First-principles data

FeRu4Si3 (space group I41/amd); r2SCAN+rVV10; volume: 12.4 A^3/atom
Ti2NbAu (space group Fm-3m); r²SCAN; volume: 16.5 A^3/atom
Ti2Mn2CuAl (space group C2/m); r²SCAN; volume: 14.8 A^3/atom
orthorhombic MgNiGa2 (space group #63); r²SCAN; volume: 15.2 A^3/atom